| Formula | Space group | System | Method | Result |
|---|---|---|---|---|
| Co2ZnGe | P4/mmm | (110) surface, 6.0 Å film | HISS | average DOS within approximately ±0.2 eV of the Fermi level 0.305 states/eV per atom |
| orthorhombic BaSr3V2O8 | #38 | - | PET-OMat-S (machine-learned potential) | transverse sound velocity vt of the polycrystalline aggregate 3.316 km s⁻¹; ΘD (elastic) 452.0 K |
| orthorhombic CdZn4Se4Te (010) surface | #44 | thickness t = 6.2 Å | DFT-PBEsol | electron affinity χ 3.9 eV |
| NpOS | P4/nmm | neutral O vacancy, 24-atom cell | DFT-PBEsol | average DOS within approximately ±0.4 eV of the Fermi level 1.798 states/eV per atom; spin polarisation of the electronic states near the Fermi level 98.51 %; net μ_spin per cell 25.98 μB; maximum local spin moment 2.752 μB |
| RhPd | P-3m1 | (0001) surface, 8.9 Å film | DFT-PBEsol | surface energy per unit area 1.5 J/m2 |
| WRu5 | - | (10-10) film, about 8 Å thick ({11-20} on the underlying hexagonal axes), with Cu for the outermost Ru | DFT (r2SCAN) | electron work function 5.0 eV |
| cubic MgPtTe | #216 | neutral Mg vacancy, cell size N_atoms = 24 | DFT (LDA) | average DOS within approximately ±0.4 eV of the Fermi level 0.187 states/eV per atom |
| Cd2HgTe3 | - | (100) film, about 14 Å thick ({11-20} on the underlying hexagonal axes) | HLE16 | electron affinity χ 4.9 eV |